Computed values

NaCo₂S₂ (#164); DFT (r2SCAN); crystal density: 4.03 g/cc; atomization energy per atom: 3.91 eV per atom; density of states at the Fermi level: 0.172 per eV per atom
Y₃Bi₅Se₁₂ (#160); r²SCAN+rVV10; crystal density: 6.51 g/cc; energy relative to the most stable decomposition products: 26 meV/atom; atomization energy per atom: 3.98 eV per atom
ReSbO₆ (#148); DFT (r2SCAN); crystal density: 6.90 g/cc; energy relative to the most stable decomposition products: 45 meV/atom; atomization energy per atom: 4.89 eV per atom
CsNaTe₃ (#36), NM calculation; r²SCAN+rVV10; crystal density: 4.72 g/cc; atomization energy per atom: 2.63 eV per atom
LiMgAlF₆ (#150); DFT (r2SCAN); crystal density: 3.19 g/cc; energy relative to the most stable decomposition products: -12 meV/atom; atomization energy per atom: 5.08 eV per atom
LaPtP (P-6m2); DFT (PBEsol); crystal density: 9.82 g/cc; density of states at the Fermi level: 0.44 per eV per atom
SrAc₂P₂ (#129); DFT (r2SCAN); crystal density: 5.46 g/cc; atomization energy per atom: 4.52 eV per atom; density of states at the Fermi level: 0.279 per eV per atom
ThOsI (#164); r²SCAN+rVV10; crystal density: 9.78 g/cc; energy relative to the most stable decomposition products: 50 meV/atom; atomization energy per atom: 6.27 eV per atom; density of states at the Fermi level: 0.54 per eV per atom
Ba₂AsO (#12); DFT (r2SCAN); crystal density: 4.48 g/cc; energy relative to the most stable decomposition products: 166 meV/atom; atomization energy per atom: 4.33 eV per atom
RbCaF3 (I4/mcm); r²SCAN+rVV10; crystal density: 3.53 g/cc; energy relative to the most stable decomposition products: -10 meV/atom; atomization energy per atom: 4.89 eV per atom; vs experimental value: RbCaF3 (cubic perovskite, Pm-3m): density = 3.429 g/cm³ (298 K, X-ray density)
LuBiSe₃ (#160); vdW-DF3-opt2; crystal density: 7.48 g/cc; energy relative to the most stable decomposition products: 33 meV/atom
Na₃SbTe₄ (#215); r²SCAN+rVV10; crystal density: 2.72 g/cc; atomization energy per atom: 2.54 eV per atom
Rb₁₀Li₄Fe₅O₂₀ (#36); r²SCAN+U; crystal density: 3.75 g/cc; energy relative to the most stable decomposition products: 50 meV/atom
AgBS₃ (#14); DFT (PBEsol); crystal density: 3.77 g/cc
zirconia (#11); DFT (PBE); crystal density: 5.65 g/cc; energy relative to the most stable decomposition products: 16 meV/atom; atomization energy per atom: 7.55 eV per atom; vs experimental value: ZrO2 (monoclinic, P21/c): cohesive energy = 7.562 eV per atom (0 K); ZrO2 (phase not stated): density = 6.1 g/cm³ (ceramic, hot isostatically pressed)
Pd₇Ga (#187); DFT (PBE); crystal density: 11.10 g/cc; energy relative to the most stable decomposition products: 42 meV/atom; atomization energy per atom: 3.79 eV per atom; density of states at the Fermi level: 1.63 per eV per atom
FeBeB₄ (#216); DFT (PBE); crystal density: 4.62 g/cc; energy relative to the most stable decomposition products: 377 meV/atom; atomization energy per atom: 5.39 eV per atom; density of states at the Fermi level: 0.30 per eV per atom
CaRhB (#194); DFT (r2SCAN); crystal density: 5.14 g/cc; energy relative to the most stable decomposition products: 83 meV/atom; atomization energy per atom: 5.07 eV per atom; density of states at the Fermi level: 0.40 per eV per atom
V₂MoO₆F₄ (#4); r²SCAN+rVV10; crystal density: 3.84 g/cc; energy relative to the most stable decomposition products: 25 meV/atom; atomization energy per atom: 5.37 eV per atom
Fe5O6 (C2/m); r²SCAN+U; crystal density: 5.29 g/cc
Cu₃O₄ (#58); DFT (r2SCAN); crystal density: 5.35 g/cc; energy relative to the most stable decomposition products: 49 meV/atom; atomization energy per atom: 3.91 eV per atom; density of states at the Fermi level: 0.20 per eV per atom
KNa₂GdBr₆ (#4); r²SCAN+rVV10; crystal density: 3.92 g/cc; energy relative to the most stable decomposition products: 24 meV/atom; atomization energy per atom: 3.60 eV per atom
TiBe₂Zn (#166); DFT (PBEsol); crystal density: 4.75 g/cc; density of states at the Fermi level: 0.56 per eV per atom
TlZnCl₄ (#1); rev-vdW-DF2; crystal density: 4.34 g/cc